{"compound": "HfNi3", "space_group": "Pmmn", "system": "on the lattice of NbNi3", "method": "PBEsol", "bulk modulus [GPa]": 249}